OH⁻ attack on a Si(OH)2F-OSiH3 cluster representing SiO2 with Si–O bond rupture in aqueous medium, 3 additional explicit H₂O, etchant at 1 mol L⁻¹, alternative pathway (associative) rather than the lowest found by ωB97M-V/C-PCM//B3LYP-D4 (remark: this method missed its lab check) -> largest free energy barrier at 25 °C measured from the reactants or any preceding minimum 57.7 kJ mol⁻¹
amorphous SiO2 with one OH group to six Si (modelled as Si36O75H6), one HCl molecule by transition-state theory on PBE0-D3(BJ) on r2SCAN+rVV10 geometries (remark: not checked against measurements; the glass is a bond-switching model; may hold only below about 10^5 Pa; uncertain by an order of magnitude or more; a real film may be far more permeable; in some cells the top is approximate, as no saddle converged, or a lower path may be missing) -> 5-cell median of log₁₀ permeability at 25 °C in the dilute limit, with permeability in mol·m/(m²·s·Pa) -29.3